Computed values

Q: What does r2SCAN+rVV10 give for the reaction O-GaCl2* + H2O → O-GaCl(OH)* + HCl (co-reactant's ligand exchange; following O-H* + GaCl3 → O-GaCl2* + HCl; the grafted Ga is bonded to one O and one OH of the surface) on α-cristobalite SiO$_{2}$(101) at a hydroxyl coverage of 4.9 nm⁻² (one OH per silanol Si) (1.63 nm² cell) (remark: so low a frequency is only rough)?
A: The lower bound on the imaginary frequency of the transition state is 106 cm^-1.

Task: estimate the HSE06 result for Be at a substitutional site (Be$_{\mathrm{Si}}$) in Si (elemental silicon) (charge -1, spin 1/2, about Cs symmetry, nucleus: Si with 4 Si at 2.36 to 2.37 Å, 2.36 Å from the atom with the most spin, mean of 2 alike) (remark: probably depends on the cell's size; the isotropic part lacks core polarization).
Answer: eigenvalue of A(²⁹Si) closest to zero 2.50 MHz, middle principal silicon-29 HFC value by magnitude 3.49 MHz and ²⁹Si A-tensor eigenvalue of greatest magnitude -6.11 MHz

Q: What does r2SCAN+rVV10//rev-vdW-DF2 give for the bond-breaking step HCOOH* → HCO* + OH* on Rh(111) with a pre-adsorbed (Cp) layer of 1.3 nm⁻² (1.57 nm² cell) (remark: the same calculation in rev-vdW-DF2 missed its lab check on clean surfaces' barriers; the slab's lower magnetic state isn't used)?
A: The forward activation barrier from the adsorbed reactant is 0.20 eV and the E$_{a}$ of the reverse step, with the products adsorbed apart as the reference is 0.54 eV.

Q: What does HSE06 give for an O interstitial (O$_{\mathrm{i}}$) in HfO$_{2}$ (hafnium(IV) oxide) (space group Pca2$_{1}$) (net spin 0 μB at charge +2 and 1 μB at charge +1, in a metastable form at charge +1) (remark: a lower electronic state was found; one charge is never the lowest (negative U); the carrier changes its orbital on the way; such barriers missed their lab check, and real ones can be far lower)?
A: The Marcus electron-capture barrier, q = +2 is 0.11 eV, the classical activation energy for hole capture at charge +1, from the CC diagram is 0.03 eV and the Marcus-theory energy barrier to hole capture, initial charge +1 is 0.06 eV.

Q: What does DD-r2SCAN give for a substitutional Re impurity at the Mg site (Re$_{\mathrm{Mg}}$) in MgO (magnesium monoxide) (in its lowest form at each charge) (remark: the supercell may bias an open shell's anisotropy; not checked against measurements)?
A: The biaxial strain coefficient of the defect formation energy ((001) plane, tensile positive), lowest value over all orientations, charge state +1, Fermi energy at the valence-band edge is -81 meV/%, the maximum dE_f/dε over defect orientations for biaxial tensile strain in the (001) plane, q = +1, E$_{F}$ at the VBM is -51 meV/%, the dE_f/dε for uniaxial stress ∥ [110] (ε > 0 in tension, q = +1, E$_{F}$ = E$_{VBM}$, min. over orientations) is -38 meV/% and the max ∂E$_{form}$/∂ε for [110] uniaxial stress, tension positive, maximum taken over orientations, charge state q = +1, ε$_{F}$ = VBM is -24 meV/%.

Q: What does r2SCAN+rVV10 with HSE06 band edges give for a substitutional Bi impurity at the Mg site (Bi$_{\mathrm{Mg}}$) in MgZnSe$_{2}$ (space group P$\bar{4}$m2) (an ordered alloy, in the growth that favours it most, with chemical potentials relative to the elements of 0 eV for Bi and -2.22 eV for Mg) (remark: not checked against measurements)?
A: The defect formation energy of the +1 charge state for E$_{F}$ at the valence band edge is -0.47 eV, the defect formation energy of the -1 charge state for E$_{F}$ at the valence band edge is 4.70 eV and the defect formation energy at mid-gap is 1.00 eV.

Q: What does r2SCAN+rVV10 give for a free-standing (001) film of 4 cation layers cut from θ (C2/m) Al2O3 (indexed on a 11.8 × 2.9 × 5.6 Å cell, bare) (remark: not checked against measurements; it may have no barrier to the lower form; only metastable; the k-mesh can miss a band edge)?
A: The χ (from bulk CBM, face with higher E$_{vac}$) is 4.33 eV and the EA (bulk band edge, lower-vacuum-level surface) is 1.95 eV.

Q: What does r2SCAN give for a Zn atom (bonded to 4 O; 2.59 Å from the defect) at interstitial H (charge +1; as a hydroxyl; nearest metals Zn at 2.4 Å, Zn at 2.4 Å, Zn at 2.4 Å, Zn at 2.6 Å and In at 2.7 Å) in amorphous In-Ga-Zn-O (In:Ga:Zn = 1:1:4) (remark: not checked against measurements; a learned potential made the glass; includes a lasting rearrangement of the glass; without the cell's charged background, about 0.2 eV higher per unit of positive charge; with the core hole its sign may differ)?
A: The initial-state ΔBE(Zn 1s) vs. the Zn mean in the defect-free film is 0.46 eV and the Zn 1s binding energy shift without final-state effects, relative to the same atom in the absence of the defect is 0.03 eV.

Task: estimate the LAK on r2SCAN geometries result for an O atom (bonded to 2 In and 1 Ga at 1.83 to 2.11 Å) in In-Ga-O in the amorphous phase (In:Ga at. ratio 1:1) (defect-free, quenched sample 8) (remark: such values missed their lab check; a learned potential made the glass).
Answer: ¹⁷O quadrupolar coupling constant C_Q 5.02 MHz

Task: estimate the RPBE//rev-vdW-DF2 result for the elementary step WBr5* → WBr4* + Br* on the Si termination of tetragonal WSi2(112) at 18.5 nm⁻² W precoverage (in-plane cell area 1.24 nm²) (remark: the layer is metastable; no saddle, as the path falls straight to the products; a reactant or product has no intact minimum; further bonds break past the saddle).
Answer: energy of the highest point on the proposed path relative to the gas-phase reactant -7.14 eV

Q: What does HISS give for a substitutional Si impurity at the La site (Si$_{\mathrm{La}}$) in A-type lanthanum sesquioxide (net spin 1 μB at charge 0 and 0 μB at charge -1, in a metastable form at charge 0) (remark: one charge is never the lowest (negative U); such barriers missed their lab check, and real ones can be far lower)?
A: The classical e⁻ capture barrier (CCD curve crossing, q$_{initial}$ = 0) is 0.01 eV and the Marcus electron-capture barrier, q = 0 is 0.01 eV.

Task: estimate the harmonic transition-state theory on r2SCAN+rVV10//rev-vdW-DF2 result for CH$_{3}$CH$_{2}$OH* → CH$_{2}$CH$_{2}$OH* + H* on Ir(111) at a MeCp precoverage of 1.9 nm⁻² (1.61 nm² cell) (remark: the same calculation in rev-vdW-DF2 missed its lab check on clean surfaces' barriers; any barrier to entering the layer is left out).
Answer: base-10 logarithm of the reaction probability per incident gas molecule at 300 °C, if not blocked by the layer -3.5

Task: estimate the HSE06 on r2SCAN+rVV10 geometries result for Li-Si co-doped wurtzite AlN with 12.5% Li and 25% Si on the cation sites (stress-free, one quasi-random Al30Si12Li6N48 cell, lowest unconstrained path found for polarization reversal in 48 formula units) (remark: not checked against measurements).
Answer: activation barrier for ferroelectric switching 84.6 meV per formula unit

Task: estimate the LAK with a full core hole on r2SCAN geometries result for an O atom (neighbours Zn at 1.89 Å (which has 4 O), Ga at 2.10 Å (5 O), In at 2.19 Å (5 O), In at 2.37 Å (6 O), Zn at 2.50 Å (5 O)) in amorphous In-Ga-Zn oxide (In:Ga:Zn = 2:1:3) (defect-free, quenched sample 5, 1 eV broadening, energy scale calibrated to ZnO's measured peak) (remark: such values missed their lab check; a learned potential made the glass).
Answer: photon energy at which the O K-edge absorption cross section first reaches 0.25 Mb 531.60 eV, normalized first moment of the O K-edge XAS spectrum over 528–548 eV 538.43 eV, O K-edge NEXAFS peak position (1st of 2) 533.3 eV and O K-edge XAS peak position (peak 2 of 2) 539.7 eV

Task: estimate the rev-vdW-DF2 result for the reaction Ru(acac)2(CO)2* + O* → Ru(acac)(CO)2* + CH3C(O)2CHC(CH3)O* on Ru(10-11) (acac: acetylacetonate) (remark: this method puts whole depositions too far uphill).
Answer: reaction energy relative to isolated adsorbed species, without coadsorbate interactions -0.26 eV

Q: What does DD-r2SCAN + one-dimensional multiphonon theory with HSE06 coupling give for the O-vacancy pair (O$_{\mathrm{As}}$–V$_{\mathrm{As}}$) in GaAs (gallium monoarsenide) (net spin 0 μB at charge 0 and 1 μB at charge -1) (remark: one charge is never the lowest (negative U); the same atoms are lower as another defect; such values missed their lab check badly, and real capture can be far faster)?
A: The electron capture cross section by direct multiphonon emission at 300 K for the defect in charge state 0 is 1e-15 cm².